Computed values

compound & symmetry & case & theory & remark & result \\
\hline
In6PAs3Sb2 & P3m1 & +2.4% biaxial strain in the (0001) plane & GGA-PBE & - & a-axis length 4.162 Å; lattice parameter c 20.48 Å; mass density 6.422 g/cm3; average distance from each atom to its closest neighbor 2.886 Å; lattice strain Δd/d$_{0}$ of the (0001) planes -2.709 % \\
InTaCl8 & P2 & - & PBE+D3(BJ) & - & heat of formation -1.33 eV atom⁻¹ \\
K$_{2}$SbNbO$_{6}$ & Pm & [100], [010] shear strain component = +1.5% & GGA-PBEsol & doubtful: it relaxed to a cell whose proportions differ from the given one's by over 8% & computed min. direct gap 1.532 eV \\
Ca$_{3}$SSe$_{2}$ & P$\bar{6}$m2 & - & GGA-PBE & - & elastic stiffness c33 109.8 GPa; elastic stiffness c44 26.51 GPa \\